{"formula": "alpha-Al2O3", "case": "nearest-neighbor C_Al–La_Al pair, charge -2, spin 1/2, about C1 symmetry, nucleus: Al with 3 O at 1.80 to 1.88 Å and 1 C at 2.11 Å, 2.11 Å from the atom with the most spin", "xc": "HSE06 hybrid DFT", "remark": "the isotropic part lacks core polarization", "²⁷Al principal hyperfine constant A_ii (smallest in magnitude) [MHz]": 22.6, "²⁷Al principal hyperfine constant A_ii (middle in magnitude) [MHz]": 23.1, "largest-magnitude principal value of the ²⁷Al hyperfine tensor [MHz]": 34.4}
{"formula": "an SnS-type monolayer of SnSe", "case": "at -2% biaxial strain, in a form that is relaxed from a start with the two planes slid opposite ways, and the metals close together between the chalcogens, on the polar form's lattice", "xc": "r²SCAN+rVV10", "remark": "not checked against measurements", "energy relative to the polar phase [meV per 4-atom cell]": 234.88}
{"formula": "non-crystalline In-Ga oxide of metal composition In:Ga = 1:5", "case": "O atom (bonded to 3 Ga; 3.88 Å from the defect) at an O vacancy (charge 0; the missing O was bonded to 3 Ga; nearest metals Ga at 1.7 Å, Ga at 2.2 Å, Ga at 2.2 Å, Ga at 3.4 Å and Ga at 3.5 Å)", "xc": "HSE06 on r²SCAN geometries", "remark": "such values missed their lab check; a learned potential made the glass; includes a lasting rearrangement of the glass", "¹⁷O quadrupole coupling C_Q (eQV_zz/h) [MHz]": 5.91}
{"formula": "regular Si-Si bond with added OH near the interface of SiO2 on Si0.75Ge0.25(001) strained to Si", "case": "at a depth of 1.6 Å in the Si0.75Ge0.25 from interface 1", "xc": "r2SCAN meta-GGA", "remark": "one site in one model; one charge is only metastable; a lower structure may be missing; its depth differs with its charge; the same calculation in HSE06 missed its lab check", "trap energy E_T − E_V for the +1/0 transition, with respect to the Si0.75Ge0.25 valence band [eV]": 0.99, "trap energy E_T − E_V for the +1/-1 transition, with respect to the Si0.75Ge0.25 valence band [eV]": 0.65}
{"formula": "single manganese adatom at the B-type step edge, with its triangular microfacet, on hafnium (0001)", "xc": "RPBE", "remark": "the same calculation in r2SCAN+rVV10 missed its lab check on barriers; functionals disagree on its spin", "terrace migration energy for hopping, upper terrace [eV]": 0.093, "activation energy for adatom hopping along the foot of the step [eV]": 0.139, "step-edge crossing barrier for a downward hop, referenced to the adatom at the upper edge [eV]": 0.876, "excess energy of the hop-down transition state over the terrace-hop transition state [eV]": 0.864, "descent saddle-point energy for the exchange mechanism, relative to the upper-edge adsorption site [eV]": 0.579, "step-edge (Ehrlich–Schwoebel) barrier for interlayer exchange, descent saddle minus terrace saddle [eV]": 0.567}
{"formula": "ZnO", "case": "point defect P_O, total magnetic moment 1 μB for q = 0 and 0 μB for q = -1", "xc": "DD-r²SCAN", "remark": "from an extrapolated curve; such barriers missed their lab check, and real ones can be far lower", "classical activation energy for hole capture at charge -1, from the CC diagram [eV]": 1.05}
{"formula": "beta-Ga2O3", "sg": "C2/m, No. 12", "case": "point defect Nb_Ga, q = +1, S = 1/2, 6-fold coordinated Ga site with a mean O–Ga distance of 2.00 Å, approximate Cs symmetry", "xc": "r²SCAN on HSE06 geometries", "total net spin on gallium atoms [electrons]": 0.05, "total net spin on niobium atoms [electrons]": 0.77, "total net spin on oxygen atoms [electrons]": 0.18}
{"formula": "amorphous HfO2 with 6.7 OH per nm²", "case": "C atom (bonded to 3 H and Si) of intact adsorbed SiMeCl3, coverage 0.84 per nm²", "xc": "PBEsol ΔSCF on r²SCAN+rVV10 geometries", "remark": "not checked against measurements; one small patch, and a learned potential made the glass; at best metastable, as a reacted form is lower; a bond of the surface opens", "core-level C 1s binding-energy shift (relative to C bonded to 3 H and Si in gaseous SiMeCl3) [eV]": -1.87}
{"formula": "reaction Ti(N(CH3)2)3Cp(g) + 2 SiH3N(CH3)2(g) → TiSi2(s) + CpH(g) + 3 HN(CH3)2(g) + 2 CH3NCH2(g) + 2 H2(g)", "xc": "r²SCAN+rVV10//rev-vdW-DF2", "remark": "this method missed its lab check, putting depositions too far uphill", "reaction energy (electronic) [eV]": 3.67, "Δ_rG at 200 °C, p_i = 1 bar for every gas [eV]": 0.21, "Δ_rG at 300 °C, p_i = 1 bar for every gas [eV]": -0.48, "Δ_rG at 400 °C, p_i = 1 bar for every gas [eV]": -1.16}
{"formula": "bare GaN(10-10) surface", "case": "ordered monolayer of the alcohol C18H38O (R-OH → RO* + H*, R = octadecyl, H* on a surface anion), coverage 3.04 molecules nm⁻², 1 per surface cell", "xc": "optB88-vdW on rev-vdW-DF2 geometries", "remark": "not checked against measurements", "reaction energy per molecule relative to the uncoated surface and gas-phase molecules (negative = favorable) [eV]": -4.53}
{"formula": "the aqueous cleavage of the Si-O bond of Si(OSiH3)F2-OSiH3 (a cluster model of SiO2) by water", "case": "4 further explicit waters, in pure water, associative path", "xc": "ωB97M-V/SMD//B3LYP-D4", "remark": "this method missed its lab check", "reactant complex (RC) electronic energy relative to infinitely separated reactants [kJ/mol]": -33.2, "electronic energy change from the separated reactants to the first transition state (forming the Si-O bond) [kJ/mol]": -25.3, "E_el(INT1, adduct) − E_el(separated reactants) [kJ/mol]": -41.7, "ΔE_elec of the H-transfer transition state TS2 vs. separated reactants [kJ/mol]": -32.0, "ΔE_el(separated reactants → adduct IM2) [kJ/mol]": -47.0, "relative electronic energy of TS3 (transfer of 2 H, separated reactants = 0) [kJ/mol]": -19.1}
{"formula": "gaseous Fe(C8H14NO)2 (C8H14NO has SMILES CC([O-])=CC(C)=NC(C)C)", "case": "from the crystal with space group Iba2, 4 formula units per primitive cell", "xc": "rev-vdW-DF2", "minimum harmonic wave number [cm^-1]": 37}
{"formula": "zinc-blende AlAs", "sg": "F-43m", "case": "Si on Al's site next to a vacancy of As, charge 0, atom: Si with 3 As at 2.46 Å, part of the defect", "xc": "r2SCAN meta-GGA", "remark": "the vacancy's electrons may be shared out unevenly", "net Bader charge on Si in the ground state [e]": 0.58}
{"formula": "Y,Ta:Hf0.5Zr0.5O2, orthorhombic Pbcn, 6.25% Y + 6.25% Ta on cation sites", "case": "coherent with the (001) plane of the polar phase at -2% biaxial strain, in its own most stable orientation, one SQS supercell (Hf14Zr14Y2Ta2O64)", "xc": "r²SCAN+rVV10", "mean net Bader charge of Y [e]": 2.26, "mean net Bader charge of Hf [e]": 2.73, "mean net Bader charge of Zr [e]": 2.70, "mean net Bader charge of Ta [e]": 3.05, "mean net Bader charge of O [e]": -1.35}
{"formula": "non-crystalline In-Zn oxide of metal composition In:Zn = 5:1", "case": "In atom (bonded to 6 O; 3.73 Å from the defect) at an O vacancy holding two H (charge 0; as two H on metals; the missing O was bonded to 3 In; nearest metals In at 1.8 Å, In at 2.2 Å, In at 2.3 Å, In at 3.1 Å and In at 3.3 Å)", "xc": "LAK on r²SCAN geometries", "remark": "such values missed their lab check, which had only other elements; a learned potential made the glass; includes a lasting rearrangement of the glass", "¹¹⁵In NMR quadrupolar coupling parameter C_Q [MHz]": -104}
{"formula": "S diffusion along the coincidence interface of Ir(111) with bcc Ta(110)", "case": "near-coincidence match 6:5, rotated through 19.5°, Ta layer strained in plane by 0.8% and -1.3%", "xc": "RPBE", "remark": "the same calculation in r2SCAN missed its lab check; an idealized interface; metastable, as the host can rebuild around the defect; the defect probably lies lower away from the interface", "energy of the S interstitial/interstitialcy relative to the lowest-energy S configuration there [eV]": 0.00}